According to PBE, WC-type molybdenum mononitride (P6̄m2) (remark: doubtful: it includes the strain energy of another functional's geometry) has an energy per atom referenced to the P63mc structure of 97.64 meV per atom.